Calculated properties

We ran the Bethe-Salpeter equation (on r²SCAN's bands) on LiBF4 (Cmcm) and found that its Bethe-Salpeter binding energy E_b of the first singlet exciton is 2.268 eV and its energy of the lowest singlet exciton relative to the lowest triplet is 269.9 meV.
When MgPtO₃ (R3̄) (gap: HSE06) is calculated with the Bethe-Salpeter equation (on r²SCAN's bands), the Bethe-Salpeter binding energy E_b of the first singlet exciton is 1.172 eV, the energy separation from S_1 to the first bright excitonic state is 147 meV, the total oscillator strength of the first bright excitonic transition is 0.12 per nm³, the oscillator strength of the first bright exciton along its strongest polarization direction is 0.2 per nm³ and the energy of the lowest singlet exciton relative to the lowest triplet is 369.4 meV.
We ran the Bethe-Salpeter equation (on r²SCAN's bands) on Li₄Ba₃Ti₂N₆ (C2/m) and found that its Bethe-Salpeter binding energy E_b of the first singlet exciton is 0.195 eV, its energy separation from S_1 to the first bright excitonic state is 52 meV, its E(first non-dark singlet) − E(S_1) is 52 meV and its energy of the lowest singlet exciton relative to the lowest triplet is 9.6 meV.
When LiMgF₃ (R3c) is calculated with the Bethe-Salpeter equation (on r²SCAN's bands), the Bethe-Salpeter binding energy E_b of the first singlet exciton is 1.829 eV, the energy separation from S_1 to the first bright excitonic state is 0.000 meV, the total oscillator strength of the first bright excitonic transition is 4.82 per nm³ and the oscillator strength of the first bright exciton along its strongest polarization direction is 14.4 per nm³.